Simulation summary

According to PET-OMAD-S (machine-learned potential), the (100) surface of AuCuAl4 [I422] (6.2 Å slab) has an E_surf of 1.18 J/m2.